LAK + Landauer transport run on substitutional Al (Si site) at the (101) twin boundary of NiSi in the MnP structure, 0.99 solute atoms/nm² (remark: the same calculation in r2SCAN missed its lab check on pure metals' clean boundaries; a lower structure may exist; may not be converged) finished: specific resistance added to the clean boundary's = 0.21 fΩ m², specific resistance = 1.97 fΩ m², mean electron reflection probability = 54.9 %, Landauer conductance per area = 0.2791 ×10¹⁵ S/m²
hybrid DFT (HSE06) run on interstitial H in amorphous In-Si oxide (In:Si = 14:1), 152-atom sample no. 1 (remark: a learned potential made the glass; not checked against measurements; the RPA puts such levels lower in energy) finished: transition level below conduction band (+1/-1, between each charge's most stable site, counting only the hydride at -1) = -1.21 eV, transition level below conduction band (+1/-1, between each charge's most stable site) = -1.21 eV
DFT (r2SCAN) run on vanadium nitride (VN) (P6̄m2), solute Ni atoms, chemical potentials bounded by the elemental phases or spontaneous vacancy formation, competing compounds not considered (remark: this method missed its lab check; this route is in doubt) finished: equilibrium activation energy of diffusion by N vacancies, from its most stable site (V-rich) = 4.64 eV, equilibrium activation energy of diffusion by N vacancies, from its most stable site (N-rich) = 12.77 eV
DD-r2SCAN run on ZB gallium arsenide, substitutional F on the As site (F_As), total magnetic moment 1 μB for q = +1 and 0 μB for q = 0 (remark: one charge is never the lowest (negative U); it has rearranged away from the named sites; from an extrapolated curve; such values missed their lab check) finished: relaxation energy (charge +1, from the geometry of charge 0) = 0.69 eV